r²SCAN+D3(BJ) run on CdI2-type magnesium iodide (P-3m1) finished: second-order elastic constant C44 = 5.29 GPa, Poisson's ratio from the Hill-averaged bulk and shear moduli = 0.252
PBE run on α-PbO2-type tin dioxide (Pbcn), Sb on the Sn site, 1 in 8 (remark: doubtful) finished: substitutional energy = 1.2 eV
PBE run on ZrTiC2 (Pmmn) finished: a = 3.204 Å, b = 4.557 Å, c-axis lattice parameter = 6.399 Å, volumetric mass density = 5.799 g/cc, average nearest-neighbor distance ⟨d_NN⟩ = 2.222 Å, separation of the closest pair of atoms = 2.191 Å
WC run on ordered Sc0.5Ga0.5N (R-3m), Si on the N site, 1 in 14 (remark: doubtful) finished: cell spin magnetic moment = 0.289 μB, maximum atom-resolved spin moment = 0.073 μB
PBEsol run on W2MoGeSi5 (P1), Pb on the Ge site, 1 in 4 finished: a = 4.582 Å, b = 4.575 Å, c-axis lattice parameter = 6.481 Å, average distance from the dopant site to its 10 nearest neighbors = 2.740 Å, volume change per atom = 2.036 %
LDA run on NiClI (R3m), freestanding sheet, 1 layer finished: maximum atom-resolved spin moment = 1.189 μB
BLYP run on AuAg3 (R-3m), (11-20) face, 4.3 Å film (remark: doubtful) finished: density of states within about 0.2 eV of the Fermi energy = 0.276 states/eV per atom
AM05 run on LiBi (P4/mmm), (110) surface, 4.7 Å film finished: density of states within about 0.2 eV of the Fermi energy = 0.428 states/eV per atom